Computed values

With B3LYP-D4/C-PCM, we obtain for the second transition state in the aqueous cleavage of the In-P bond of In(OH)2(H2O)-PH2 (a cluster model of InP) by acid hydrolysis with H3O⁺ (3 further explicit waters, etchant at 1 mol/L, hydrolysis; at this point: In-P breaks) a length of the In–P bond to the leaving group of 3.627 angstrom and an imaginary frequency magnitude of 53 1/cm.
With B3LYP-D4/C-PCM, we obtain for the second TS in the aqueous In-P bond-breaking reaction between HCl and the In(OH)2(H2O)-PH2 cluster model of InP (3 further explicit waters, etchant at 1 mol/L, its parts already together, a path on which the metal first binds the new group; at this point: H transfer) a length of the In–P bond to the leaving group of 2.533 angstrom and an imaginary frequency magnitude of 1093 1/cm.
With B3LYP-D4/C-PCM, we obtain for the second intermediate along the pathway by which HF breaks the In–P bond of In(OH)2(H2O)-PH2 (a cluster representing InP) in water (no further explicit waters, etchant at 1 mol/L, a path on which the metal first binds the new group; at this point: with the bond whole and a new group other than water on the metal) a length of the In–P bond to the leaving group of 2.715 angstrom, a new In–F bond length of 2.062 angstrom and a bond angle between the newly attached and departing groups of 89 degrees.
Calculations on the third intermediate in the aqueous oxidation of the In-P bond of In(OH)2(H2O)-PH2 (a cluster model of InP) by HO2⁻ (3 further explicit waters, etchant at 1 mol/L, multistep oxidation; at this point: with the bond whole and a new group other than water on the metal after the oxidant has split) with B3LYP-D4/C-PCM yield a length of the In–P bond to the leaving group of 2.817 angstrom.
With B3LYP-D4/C-PCM, we obtain for the intermediate in the aqueous cleavage of the In-P bond of InCl2(H2O)-PH2 (a cluster model of InP) by acid hydrolysis with H3O⁺ (3 further explicit waters, etchant at 1 mol/L, hydrolysis; at this point: with the bond whole and no new group other than water on the metal) a length of the In–P bond to the leaving group of 2.673 angstrom.
Calculations on the second intermediate in the aqueous cleavage of the In-P bond of In(OH)2(H2O)-PH2 (a cluster model of InP) by acetic acid (3 further explicit waters, etchant at 1 mol/L, a path on which the metal first binds the new group; at this point: with the bond whole and a new group other than water on the metal) with B3LYP-D4/C-PCM yield a length of the In–P bond to the leaving group of 2.726 angstrom.
Calculations on the second TS in the aqueous In-P bond-breaking reaction between H2SO4 and the In(OH)2(H2O)-PH2 cluster model of InP (3 further explicit waters, etchant at 1 mol/L, its parts already together, a path on which the metal first binds the new group; at this point: 2 H transfers) with B3LYP-D4/C-PCM yield a length of the In–P bond to the leaving group of 2.567 angstrom and an imaginary frequency magnitude of 1130 1/cm.
Calculations on the intermediate in the aqueous cleavage of the In-P bond of In(OH)2(H2O)-PH2 (a cluster model of InP) by water (3 further explicit waters, in pure water, hydrolysis; at this point: with the bond whole and no new group other than water on the metal) with B3LYP-D4/C-PCM yield a length of the In–P bond to the leaving group of 2.767 angstrom.
With B3LYP-D4/C-PCM, we obtain for the second transition state in the aqueous cleavage of the In-P bond of In(OH)2(H2O)-PH2 (a cluster model of InP) by acetic acid (3 further explicit waters, etchant at 1 mol/L, a path on which the metal first binds the new group; at this point: 3 H transfers) a length of the In–P bond to the leaving group of 2.523 angstrom and an imaginary frequency magnitude of 1156 1/cm.
Calculations on the third transition state in the aqueous oxidation of the In-P bond of InCl2(H2O)-PH2 (a cluster model of InP) by H2O2 (3 further explicit waters, etchant at 1 mol/L, multistep oxidation; at this point: P-O forms, In-P breaks and O-O breaks) with B3LYP-D4/C-PCM yield a length of the In–P bond to the leaving group of 3.052 angstrom and an imaginary frequency magnitude of 548 1/cm.
With B3LYP-D4/C-PCM, we obtain for the first intermediate on the reaction profile for In-P bond breaking in water with H2SO4 as the etchant (InP represented by the In(OH)2(H2O)-PH2 cluster) (3 further explicit waters, etchant at 1 mol/L, its parts already together, a path on which the metal first binds the new group; at this point: with the bond whole and a new group other than water on the metal) a length of the In–P bond to the leaving group of 2.492 angstrom.
With B3LYP-D4/C-PCM, we obtain for the second transition state in the aqueous cleavage of the In-P bond of InCl2(H2O)-PH2 (a cluster model of InP) by acid hydrolysis with H3O⁺ (3 further explicit waters, etchant at 1 mol/L, hydrolysis; at this point: In-P breaks) a length of the In–P bond to the leaving group of 3.817 angstrom and an imaginary frequency magnitude of 46 1/cm.